First-principles data

formula, space group, system, functional, remark, surface energy per unit area [J m⁻²], lab value
HfVO4 (110) surface, "I41md, No. 109", 9.5 Å film, r²SCAN, doubtful: it includes the strain energy of another functional's geometry, 0.90, -
TiCrSi2 (100) surface, "Imm2, No. 44", 5.9 Å film, MACE-MPA-0 (machine-learned potential), -, 1.92, -
wurtzite zinc monoxide (10-10) surface, "P63mc, No. 186", 5.6 Å film, PBEsol, -, 0.92, -
B2 nickel monoaluminide (110) surface, -, 6.1 Å film, optB86b-vdW, doubtful: it includes the strain energy of another functional's geometry, 1.87, -
TiGeO4 (100) surface, "Cmmm, No. 65", 6.4 Å film, PBEsol, -, 0.48, -
TiSnS4 (110) surface, "Imma, No. 74", 10.2 Å film, PET-OMat-S (machine-learned potential), -, 0.25, -
MnCoSn2 (110) surface, "Fm-3m, No. 225", 4.4 Å film, PBEsol, not the ground state, 0.55, -
NaNCO (11-20) surface, "R3m, No. 160", 8.6 Å film, r2SCAN+rVV10, doubtful: it includes the strain energy of another functional's geometry, 0.34, -
ordered Ta0.5Nb0.5 (010) surface, "Cmme, No. 67", 9.4 Å film, PW91, doubtful: it includes the strain energy of another functional's geometry, 2.17, -
L10 iron platinum (110) surface, -, 11.4 Å film, PBEsol, -, 2.56, -
TaNb2, Fmmm, "(001) surface, 7.0 Å film", PET-OMat-S (machine-learned potential), -, 1.97, -
W, Im-3m, "(110) surface, 11.2 Å film", EAM (force field), -, 2.31, W (Im-3m): mean surface energy 2.9 J/m² (crystal-vapour)
CoCuAl (110) surface, "F-43m, No. 216", 7.7 Å film, PBEsol, -, 0.94, -
ordered Zr0.5Ti0.5Si (100) surface, "Pmn21, No. 31", 3.7 Å film, PBEsol, -, 2.14, -
Cd5S3SeTe (11-20) surface, "R3m, No. 160", 8.5 Å film, PBE, doubtful: it includes the strain energy of another functional's geometry, 0.23, -
Ti3CuAl2 (001) surface, "P2/m, No. 10", 20.4 Å film, PBEsol, doubtful: it includes the strain energy of another functional's geometry, 2.05, -
NiAs2, Fm-3m, "(311) surface, 8.8 Å film", PET-OMat-S (machine-learned potential), -, 0.71, -
tungsten digermanide (WGe2), "I4/mmm, No. 139", "(001) surface, 16.4 Å film", PET-OMat-S (machine-learned potential), -, 1.30, -
Pt3Hg, Pm-3m, "(111) surface, 9.2 Å film", PET-OMAD-S (machine-learned potential), -, 1.16, -
ordered TiSi0.5Ge0.5 (010) surface, "C2/m, No. 12", 7.3 Å film, r²SCAN, -, 1.69, -
C40 tantalum disilicide (0001) surface, "P6422, No. 181", 8.7 Å film, PBEsol, -, 2.60, -
Li2AgCd (110) surface, "F-43m, No. 216", 4.6 Å film, SevenNet-0 (machine-learned potential), -, 0.60, -
tungsten dinitride (WN2), "P-6m2, No. 187", "(11-20) surface, 4.3 Å film", PBE, doubtful: it includes the strain energy of another functional's geometry, 3.57, -
yttrium orthoscandate (YScO3), "R3c, No. 161", "(11-20) surface, 11.1 Å film", PBEsol, -, 1.32, -
TaWO4 (100) surface, "Cmmm, No. 65", 10.5 Å film, PBE, -, 1.34, -
WN, P63mc, "(10-10) surface, 10.1 Å film", PBE, -, 1.04, -
ordered Cs0.5Rb0.5I (11-20) surface, "R-3m, No. 166", 10.8 Å film, PBE, -, 0.14, -
Ti3CN2 (001) surface, "Immm, No. 71", 4.5 Å film, PBEsol, -, 3.11, -
ordered PtGe0.5Si0.5 (100) surface, "Pmn21, No. 31", 3.7 Å film, MACE-MPA-0 (machine-learned potential), -, 0.86, -
Si4C (100) surface, "I-4m2, No. 119", 5.3 Å film, r²SCAN, doubtful: it includes the strain energy of another functional's geometry, 1.53, -
Ga3Al2NP4 (11-20) surface, "R3m, No. 160", 7.5 Å film, PET-OMat-S (machine-learned potential), -, 0.60, -
rock-salt SnP, Fm-3m, "(001) surface, 22.4 Å film", SevenNet-0 (machine-learned potential), -, 0.28, -